Hf(CH3O)(MeCp)2(CH3) adsorbed on Si-terminated HfSi(210) (axes b < c < a)
functional: rev-vdW-DF2
longest C–C bond in the adsorbed species: 1.50 Å
hafnium–oxygen bond length in the adsorbate: 2.29 Å
carbon–oxygen bond length in the adsorbate: 1.44 Å

NiCp(NO) adsorbed on Al/Ni-terminated NiAl(110) precovered with 3.0 (Cp) per nm², slab area 1.64 × 10⁻¹⁴ cm² per cell
functional: rev-vdW-DF2
longest C–C bond in the adsorbed species: 1.44 Å
nickel–nitrogen bond length in the adsorbate: 1.85 Å
nitrogen–oxygen bond length in the adsorbate: 1.45 Å

Ir(hfac)(CO)2 adsorbed on Ir(211) precovered with 2.2 B per nm², 1.82 nm² cell, hfac: hexafluoroacetylacetonate
functional: rev-vdW-DF2
longest C–C bond in the adsorbed species: 1.54 Å
r_max(C–F), adsorbate-internal bonds: 1.35 Å

adsorbate cyclo[CH2CH2CH2CH2CH2CH2] on a RuAl(110) slab with Al and Ru both in the terminating layer
functional: rev-vdW-DF2
longest C–C bond in the adsorbed species: 1.53 Å

Rh(acac)3 adsorbed on Rh(111) precovered with 15.9 Zn per nm², 1.57 nm² cell, acac: acetylacetonate
functional: rev-vdW-DF2
longest C–C bond in the adsorbed species: 1.51 Å
r_max(Rh–O), adsorbate-internal bonds: 2.01 Å
carbon–oxygen bond length in the adsorbate: 1.28 Å